Computed values

At the r²SCAN+U level, the (001) Ca3Ni4Mn(SO4)8 surface (space group #12) shows a specific surface energy of 0.63 J m-2.
At the DFT (r2SCAN) level, TbHfN2 (space group R-3m) shows a volume per atom of 13.0 Å3/atom.
According to DFT (PBEsol), Fe2Si3 (space group #164) has a net magnetization of 0.00 Bohr magnetons per atom.
According to DFT (r2SCAN), LuZr2N3 (space group #71) has a ρ of 8.90 g/cm^3, an E_compound − E_competing phases of 11 meV per atom, a cohesive energy of the solid of 6.98 eV atom⁻¹ and a DOS at E_F of 0.25 per eV per atom.